{"compound": "the gas-phase dissociative ionization e⁻ + Mo(NtBu)(NH2) → Mo(NtBu) + NH2⁺ + 2 e⁻", "method": "B2GP-PLYP-D3(BJ)//ωB97X-D3(BJ)", "remark": "not checked against measurements; a ground state's spin is unsure; spin-contaminated", "0 K thermochemical limit for the reaction [eV]": 15.14}
{"compound": "gas-phase dissociative electron attachment e⁻ + SnMeF → SnF⁻ + CH3", "method": "CCSD(T)//ωB97X-D3(BJ)", "remark": "not checked against measurements", "0 K thermochemical limit for the reaction [eV]": 1.31}
{"compound": "the gas-phase ion-pair formation e⁻ + TiCl(OEt) → Ti(OEt)⁺ + Cl⁻ + e⁻", "method": "r2SCAN-D4//ωB97X-D3(BJ)", "remark": "not checked against measurements", "0 K thermochemical limit for the reaction [eV]": 7.69}
{"compound": "gas-phase dissociative electron attachment e⁻ + InMe(acac) → In(acac)⁻ + CH3", "system": "acac: acetylacetonato", "method": "B2GP-PLYP-D3(BJ)//ωB97X-D3(BJ)", "remark": "not checked against measurements", "0 K thermochemical limit for the reaction [eV]": 0.68}
{"compound": "gas-phase dissociative ionization e⁻ + ZrCpBr → ZrBr + Cp⁺ + 2 e⁻", "method": "CCSD(T)//ωB97X-D3(BJ)", "remark": "not checked against measurements; a ground state's spin is unsure", "0 K thermochemical limit for the reaction [eV]": 13.63}
{"compound": "gas-phase dissociative electron attachment e⁻ + SiF4(NMe3) → SiF4⁻ + NMe3", "method": "B2GP-PLYP-D3(BJ)//ωB97X-D3(BJ)", "remark": "not checked against measurements", "0 K thermochemical limit for the reaction [eV]": 0.91}
{"compound": "the gas-phase dissociative ionization e⁻ + SbH2(NEtMe) → SbH(NEtMe) + H⁺ + 2 e⁻", "method": "B2GP-PLYP-D3(BJ)//ωB97X-D3(BJ)", "remark": "not checked against measurements", "0 K thermochemical limit for the reaction [eV]": 16.12}
{"compound": "gas-phase dissociative electron attachment e⁻ + Ta(NEt)Cl3 → Ta(NEt)Cl2 + Cl⁻", "method": "B2GP-PLYP-D3(BJ)//ωB97X-D3(BJ)", "remark": "not checked against measurements", "0 K thermochemical limit for the reaction [eV]": 1.48}
{"compound": "gas-phase negative ion formation via e⁻ + CHClBr → CHBr⁻ + Cl", "method": "ωB97M-V//ωB97X-D3(BJ)", "remark": "not checked against measurements", "0 K thermochemical limit for the reaction [eV]": 2.23}
{"compound": "gas-phase electron–GeHFCl₂ collision process yielding the GeFCl₂⁺ fragment ion, a neutral H atom and 2 free electrons", "method": "PBE0-D3(BJ)//ωB97X-D3(BJ)", "remark": "not checked against measurements", "0 K thermochemical limit for the reaction [eV]": 12.18}
{"compound": "gas-phase electron–SeCl₄ collision process yielding the SeCl₃⁺ fragment ion, a neutral Cl atom and 2 free electrons", "method": "CCSD(T)//ωB97X-D3(BJ)", "remark": "not checked against measurements", "0 K thermochemical limit for the reaction [eV]": 9.87}
{"compound": "dissociative (e,2e) ionization of gas-phase La(NH₂)₃ to NH₂⁺ and neutral La(NH₂)₂", "method": "CCSD(T)//ωB97X-D3(BJ)", "remark": "not checked against measurements", "0 K thermochemical limit for the reaction [eV]": 15.12}
{"compound": "gas-phase dissociative ionization e⁻ + Te(NMe2)2 → Te(NMe2) + NMe2⁺ + 2 e⁻", "method": "r2SCAN-D4//ωB97X-D3(BJ)", "remark": "not checked against measurements; a ground state's spin is unsure; the ion is taken intact, though it has a lower isomer", "0 K thermochemical limit for the reaction [eV]": 10.08}
{"compound": "gas-phase negative ion formation via e⁻ + SiOBr₂ → SiOBr⁻ + Br", "method": "PBE0-D3(BJ)//ωB97X-D3(BJ)", "remark": "not checked against measurements", "0 K thermochemical limit for the reaction [eV]": 0.39}
{"compound": "process GeHFCl₂(g) + e⁻ → GeHFCl(g) + Cl⁺(g) + 2e⁻", "method": "ωB97M-V//ωB97X-D3(BJ)", "remark": "not checked against measurements", "0 K thermochemical limit for the reaction [eV]": 17.01}
{"compound": "gas-phase dissociative ionization e⁻ + ZnMe(OEt) → Zn(OEt)⁺ + CH3 + 2 e⁻", "method": "r2SCAN-D4//ωB97X-D3(BJ)", "remark": "not checked against measurements", "0 K thermochemical limit for the reaction [eV]": 11.23}